Computed values

compound; symmetry; theory; remark; energy of mixing from V5PtC2 and Mn5PtC2 in the Immm structure [meV/atom]
PtV₂Mn₃C₂; Cm, no. 8; AM05; doubtful: it includes the strain energy of another functional's geometry; -78.17
PtVMn₄C₂; Immm, no. 71; r2SCAN; doubtful: the cell and its end members may not have kept one structure; 186.0